First-principles data

Within TASK, a (100)-oriented Zr2ZnAl surface (space group I4/mmm) (4.3 Å thick film) is found to have a mean density of states in a window of roughly ±0.2 eV centred on E_F of 1.479 states/eV per atom.